PBEsol, quasi-harmonic to first order run on HfTi2B6 [P6/mmm] finished: orientationally averaged linear TEC α at room temperature (GGA-PBEsol) = 4.9 ppm/K, average linear thermal expansion coefficient from 300 to 1000 K calculated with PBEsol = 6.8 ppm/K, mode-averaged Grüneisen parameter at room temperature calculated with the PBEsol functional = 1.32
hybrid DFT (HSE06) run on monoclinic ScUO₄ [#13] finished: calculated energy band gap = 3.4 eV
DFT (PBE) run on chalcopyrite BeCN₂ finished: shear elastic modulus = 289 GPa, Young's modulus = 664 GPa
r²SCAN+U run on CsCrBr2Cl [Cc] finished: volume per atom = 31 Å³/atom
DFT (r2SCAN) run on monoclinic Na₂CaO₂ [#15] finished: calculated E_g^dir = 2.86 eV
r²SCAN+rVV10 run on trigonal KPF₆ [#164] finished: calculated energy band gap = 8.6 eV
DFT (r2SCAN) run on cubic AlVO₄ [#216] finished: formation energy per atom = -2.8 eV per atom
r²SCAN+U fit to orders, Monte Carlo run on cubic Ac₂NiMnO₆ [#225] finished: Curie point from a fit to magnetic orderings = 347 K